Computed values

crystal	system	theory	remark	result
clean Mo(110)	ordered monolayer of the carboxylic acid C11H5F17O2 (R-COOH → RCOO* + ½ H2, R = 1H,1H,2H,2H-perfluorodecyl), coverage 2.38 molecules nm⁻², 1 per surface cell	r²SCAN+rVV10 on rev-vdW-DF2 geometries	not checked against measurements; a carboxylate has bent over, and binds through its carbon too	energy change per molecule on reaction of the gas with the uncoated surface (negative if energy is released) -3.25 eV
clean Cu(111)	ordered monolayer of the carboxylic acid C7H5F9O2 (R-COOH → RCOO* + ½ H2, R = 1H,1H,2H,2H-perfluorohexyl), coverage 2.6 molecules nm⁻², 1 per surface cell	r²SCAN+rVV10 on rev-vdW-DF2 geometries	not checked against measurements	energy change per molecule on reaction of the gas with the uncoated surface (negative if energy is released) -1.18 eV; φ (uncoated substrate) 4.97 eV
pristine m-HfO2(001)	ordered monolayer of the thiol C2H6S (R-SH → RS* + H*, R = ethyl, H* on a surface anion), coverage 3.79 molecules nm⁻², 1 per surface cell	BEEF-vdW on rev-vdW-DF2 geometries	not checked against measurements	energy change per molecule on reaction of the gas with the uncoated surface (negative if energy is released) -0.99 eV
clean α-Al2O3(0001) surface	ordered monolayer of the phosphonic acid C11H23O3P (R-PO(OH)2 → RPO3H* + H*, R = undec-10-enyl, H* on a surface anion), coverage 2.56 molecules nm⁻², 1 per surface cell	BEEF-vdW on rev-vdW-DF2 geometries	not checked against measurements; protons moved, so the layer isn't quite the equation's product; includes a rearrangement of the surface	energy change per molecule on reaction of the gas with the uncoated surface (negative if energy is released) -4.61 eV
clean Ru(0001)	ordered monolayer of the phosphonic acid C8H19O3P (R-PO(OH)2 → RPO3* + H2, R = octyl), coverage 4.54 molecules nm⁻², 2 per surface cell	optB88-vdW on rev-vdW-DF2 geometries	not checked against measurements	energy change per molecule on reaction of the gas with the uncoated surface (negative if energy is released) -2.86 eV
clean W(110)	ordered monolayer of the phosphonic acid C10H6F17O3P (R-PO(OH)2 → RPO3* + H2, R = 1H,1H,2H,2H-perfluorodecyl), coverage 2.36 molecules nm⁻², 1 per surface cell	rev-vdW-DF2	not checked against measurements	energy change per molecule on reaction of the gas with the uncoated surface (negative if energy is released) -3.88 eV; areal reaction energy ΔE/A (uncoated surface and gas as reference, ΔE < 0 favorable) -9.1 eV/nm²; φ (uncoated substrate) 5.05 eV
bare monoclinic WO3(001)	ordered monolayer of the carboxylic acid C13H26O2 (R-COOH → RCOO* + H*, R = dodecyl, H* on a surface anion), 1.84 molecules per nm², 1 per cell	optB88-vdW on rev-vdW-DF2 geometries	not checked against measurements; protons moved, so the layer isn't quite the equation's product	energy change per molecule on reaction of the gas with the uncoated surface (negative if energy is released) -2.59 eV
clean Co(0001)	ordered monolayer of the carboxylic acid C5H10O2 (R-COOH → RCOO* + ½ H2, R = butyl), coverage 4.76 molecules nm⁻², 1 per surface cell	r²SCAN+rVV10 on rev-vdW-DF2 geometries	not checked against measurements	energy change per molecule on reaction of the gas with the uncoated surface (negative if energy is released) -1.38 eV; φ (uncoated substrate) 5.11 eV